Computed values

| Crystal | Space group | Case | Theory | Remark | Energy change of the overall reaction per etched atom [eV] |
|---|---|---|---|---|---|
| HfF4(100) | - | reaction Hf* + 4 F* + Hhfac(g) → Hf vacancy + HfF3(hfac)(g) + HF(g) at a top Hf atom (originally bonded to 6 F), 1.52 nm² slab cell | HSE06-D3(BJ)//r2SCAN+rVV10 | r2SCAN+rVV10 missed its lab check on which materials etch | 3.11 |
| amorphous Al2O3 surface with an F coverage of 7.2 nm⁻² | - | reaction Al* + 3 F* + TMEDA(g) → Al vacancy + AlF3(TMEDA)(g) (TMEDA = tetramethylethylenediamine) at a top Al atom (originally bonded to 2 O and 2 F), 1.11 nm² slab cell | rev-vdW-DF2//r2SCAN+rVV10 | not checked against measurements; one patch of a glass that a learned potential made; the surface is metastable, as it has a lower form | 0.77 |
| bulk HfF4 | C2/c | etch reaction HfF4(s) + 3 Hacac(g) → HfF(acac)3(g) + 3 HF(g) | r2SCAN+rVV10 | - | 2.41 |
| bulk crystalline AlF3 | R-3c | etch reaction AlF3(s) + 2 HCl(g) → AlFCl2(g) + 2 HF(g) | rev-vdW-DF2//r2SCAN+rVV10 | only r2SCAN+rVV10 has a lab check's verdict | 3.31 |
| amorphous HfO2 with 6.7 F per nm² | - | reaction Hf* + 4 F* + NH3(g) → Hf vacancy + HfF4(NH3)(g) at a top Hf atom (originally bonded to 5 F and 1 O), 1.19 nm² cell | RPBE//r2SCAN+rVV10 | not checked against measurements; one patch of a glass that a learned potential made; the surface is metastable, as it has a lower form | 0.78 |
| NiCl2(10-14) | - | reaction Ni* + 2 Cl* + H(Me2amd)(g) → Ni vacancy + NiCl(Me2amd)(g) + HCl(g) (Me2amd = N,N'-dimethylacetamidinate) at a top Ni atom (originally bonded to 5 Cl), 1.44 nm² slab cell | r2SCAN+rVV10 | this method missed its lab check on which materials etch | 3.48 |
| LaF3(0001) | - | reaction La* + 3 F* + 2 SiCl4(g) → La vacancy + LaFCl2(g) + 2 SiFCl3(g) at a top La atom (originally bonded to 9 F), 1.33 nm² slab cell | rev-vdW-DF2//r2SCAN+rVV10 | r2SCAN+rVV10 missed its lab check on which materials etch | 4.55 |
| fluorinated β-Ga2O3(010) with 11.6 F/nm² | - | reaction Ga* + 3 F* + TMEDA(g) → Ga vacancy + GaF3(TMEDA)(g) (TMEDA = tetramethylethylenediamine) at a top Ga atom (originally bonded to 3 F and 2 O), 1.37 nm² slab cell | RPBE//r2SCAN+rVV10 | not checked against measurements; the surface is metastable, as it has a lower form | 0.92 |